Simulation summary

With r2SCAN+rVV10, we obtain for the reaction Hf-O + H2S → Hf-SH + H-O of one molecule with one Hf-O bond in glassy HfO<sub>2</sub> (at one 2.48 Å bond picked as typical, with the attacked Hf bonded to 7 O, and the leaving O to 3 Hf at angles of 96° and 138° to the bond, in the product) (remark: a learned potential made the glass; other bonds change too; the molecule falls apart with no barrier; the attacked bond doesn't fully break) a distance from the attacked Hf to the leaving O of 2.98 Å, a distance from the attacked Hf to the molecule's S of 2.66 Å, a distance from the molecule's S to the transferred H of 2.50 Å and a distance from the leaving O to the transferred H of 0.98 Å.